Computed values

Mg4STe3 [Pmm2, no. 25], neutral Mg-site vacancy (VMg) (next to 4 Te), 32-atom cell, from the pure elements; AM05 (remark: doubtful: it includes the strain energy of another functional's geometry); defect formation energy: 3.89 eV
In6NP2As3 [P1], neutral P vacancy (site 1 of 2), 24-atom cell, from the pure elements; DFT (PBEsol); defect formation energy: 1.58 eV
K2CaSn2S4 [C2/m, no. 12], neutral S-site vacancy (VS) (5-fold site), 27-atom cell, from the pure elements; mBEEF (remark: doubtful: it includes the strain energy of another functional's geometry); defect formation energy: 2.89 eV
FrRbSb3 [Fmmm, no. 69], neutral antisite Fr on the Rb sublattice (FrRb), 30-atom cell, from the pure elements; r2SCAN+D4+SOC; defect formation energy: 0.03 eV
Sr2CaAu2 [P4/mbm, no. 127], neutral Sr-site vacancy (VSr), 40-atom cell, from the pure elements; r2SCAN+SOC (remark: doubtful: it includes the strain energy of another functional's geometry); defect formation energy: 1.98 eV
LiBaBi [P4/nmm], neutral Li vacancy, 24-atom cell, from the pure elements; AM05 (remark: doubtful: it includes the strain energy of another functional's geometry); defect formation energy: 1.27 eV
Sn2ZnO3 [Pmn2_1, no. 31], neutral Zn-site vacancy (VZn), 24-atom cell, from the pure elements; MACE-MPA-0 (machine-learned potential) (remark: doubtful: it includes the strain energy of another functional's geometry); defect formation energy: 1.38 eV
Ti2TaZn6 [P6/mmm, no. 191], neutral antisite Ta on the Zn sublattice (TaZn), 27-atom cell, from the pure elements; r2SCAN+SOC; defect formation energy: 1.59 eV